First-principles data

Task: estimate the GGA-PBEsol result for AlBN2 [P-4m2] (under biaxial strain of -0.5% in the (001) plane).
Answer: theoretical band-gap energy 2.96 eV

Q: What does PBE+SOC give for O3PbSi [Pm-3m] (under biaxial strain of -1.6% in the (111) plane)?
A: The theoretical band-gap energy is 1.39 eV.

Q: What does PET-MAD-S 1.6 (machine-learned potential) give for LiC [Immm] (-1.5% uniaxial strain along [001])?
A: The total energy per atom referenced to zero strain is 0.771 meV atom⁻¹ and the uniaxial stress σ (positive in tension) is -1.353 GPa.

Q: What does GGA-PBE give for a 2D form of O2PbSn?
A: The lattice parameter a is 3.941 Å, the mean NN distance is 2.291 Å, the separation of the outermost nuclei along the surface normal is 2.388 Å, the minimum distance from Sn to its nearest neighbors is 2.278 Å and the maximum first-shell bond length around tin is 2.278 Å.

Q: What does MS2 give for CaFeOS [Cmc21]?
A: The maximum local spin moment is 3.226 Bohr magnetons.

Q: What does B3LYP give for tetragonal PbTiO3 [P4mm] (-1% biaxial strain in the (001) plane)?
A: The theoretical band-gap energy is 3.28 eV.

Task: estimate the PET-OMat-S (machine-learned potential) result for Al2Ga3N6Sb [Cm] (remark: without LO-TO splitting).
Answer: highest-frequency Γ mode without LO–TO splitting 728 1/cm

Task: estimate the AM05 result for KZnAs [P63mc].
Answer: formation energy from the elements -0.31 eV/atom